Calculated properties

We ran r2SCAN+rVV10 on Ni<sub>5</sub>SiTe<sub>2</sub> (I4/mmm) and found that its real permittivity ε′ at 633 nm is -6.4 and its imaginary relative permittivity (2nk) at 633 nm is 25. When Pt<sub>2</sub>Ni (P-3m1) is calculated with DFT-r2SCAN, the real permittivity ε′ at 633 nm is -16 and the imaginary relative permittivity (2nk) at 633 nm is 25. When Ga<sub>2</sub>PdY<sub>5</sub> (Pbam) is calculated with DFT-r2SCAN, the real permittivity ε′ at 633 nm is -5.2 and the imaginary relative permittivity (2nk) at 633 nm is 17. When Zn<sub>6</sub>AuPtBa<sub>2</sub> (Fm-3m) is calculated with DFT-r2SCAN, the real permittivity ε′ at 633 nm is 14 and the imaginary relative permittivity (2nk) at 633 nm is 18. We ran DFT-r2SCAN on MgCu2Si2 (I4/mmm) and found that its real permittivity ε′ at 633 nm is 5.4 and its imaginary relative permittivity (2nk) at 633 nm is 12. We ran DFT-r2SCAN on Sn<sub>6</sub>Mg<sub>5</sub>Ca (C2/m) and found that its real permittivity ε′ at 633 nm is 0.03 and its imaginary relative permittivity (2nk) at 633 nm is 24. We ran DFT-r2SCAN on AuAgCa<sub>2</sub>P<sub>2</sub> (P-6m2) and found that its real permittivity ε′ at 633 nm is 20 and its imaginary relative permittivity (2nk) at 633 nm is 5.3. When L12 PtPd<sub>3</sub> is calculated with DFT-r2SCAN, the real permittivity ε′ at 633 nm is -20 and the imaginary relative permittivity (2nk) at 633 nm is 20.